DFT results

Task: estimate the DFT (PBE) result for Fe3Ni2 (C2/m).
Answer: closest atom–atom distance 2.484 Å